{"compound": "clean (100) surface of TiN", "system": "surface Ti atom (bonded to 5 N, and to N of the adsorbate; level with the adsorbate-free surface's top heavy atom; one of 2 alike) beside the adsorbed product of the step SiMe2(NMe2)2 → SiMe2(NMe2)* + NMe2*, adsorbate coverage of 0.86 per nm²", "method": "PBEsol ΔSCF on r2SCAN+rVV10 geometries", "remark": "its lab check passed, but had no case like this; its calibration, in a metal, may not carry over; the product may have lower forms", "Ti 2p3/2 XPS peak position on a Fermi-referenced binding-energy scale calibrated with one measured line [eV]": 454.96}
{"compound": "bare C54-TiSi2(001)", "system": "surface Ti atom (bonded to 8 Si, and to Cl of the adsorbate; level with the adsorbate-free surface's top heavy atom; one of 3 alike) beside reacted SiHCl3 (split into Cl2HSi (on Si and Ti) and Cl (on Ti)), coverage 0.64 per nm²", "method": "PBEsol ΔSCF on r2SCAN+rVV10 geometries", "remark": "its lab check passed, but had no case like this; the thin slab distorts; the surface is metastable, as it has a lower form; its calibration, in a metal, may not carry over; other products may be lower", "Ti 2p3/2 XPS peak position on a Fermi-referenced binding-energy scale calibrated with one measured line [eV]": 453.89}